Computed values

formula & space group & functional & result \\
\hline
YAgAl$_2$ & R$\bar{3}$m, rhombohedral & r²SCAN & ρλ along the worst axis 27.7 ×10⁻¹⁶ Ω m² \\
Nb5Si4 & P41212 & r²SCAN & ρλ along the worst axis 29.4 ×10⁻¹⁶ Ω m² \\
Ba$_2$Ir$_2$In$_3$ & C2/m, monoclinic & r²SCAN & ρλ along the worst axis 45.1 ×10⁻¹⁶ Ω m² \\
ZrZnGe & Pnma, orthorhombic & r²SCAN & ρλ along the worst axis 58.9 ×10⁻¹⁶ Ω m² \\
ScZrRuAg & P4mm & r²SCAN & ρλ along the worst axis 11.0 ×10⁻¹⁶ Ω m² \\
Ga$_2$Al$_3$O$_8$ & C2/m, monoclinic & r²SCAN & ρλ along the worst axis 98.5 ×10⁻¹⁶ Ω m²; degree of spin polarization of the current -100 % \\
Ca$_5$Pt$_2$Ga & I4/mcm, tetragonal & r²SCAN & ρλ along the worst axis 59.5 ×10⁻¹⁶ Ω m² \\
SrPt$_2$Sb$_2$ & I4/mmm, tetragonal & r²SCAN & ρλ along the worst axis 16.7 ×10⁻¹⁶ Ω m² \\
C$_8$H$_4$Cl$_2$S$_8$ & C2/m, monoclinic & r2SCAN+rVV10 & ρλ along the worst axis 537 ×10⁻¹⁶ Ω m² \\
YNiP & P$\bar{6}$m2, hexagonal & r²SCAN & ρλ along the worst axis 15.9 ×10⁻¹⁶ Ω m² \\
MgIrGa & I2$_1$2$_1$2$_1$, orthorhombic & r²SCAN & ρλ along the worst axis 34.3 ×10⁻¹⁶ Ω m² \\
RhPd$_5$Pt$_4$ & C2/m, monoclinic & r²SCAN & ρλ along the worst axis 8.32 ×10⁻¹⁶ Ω m²; degree of spin polarization of the current 5 % \\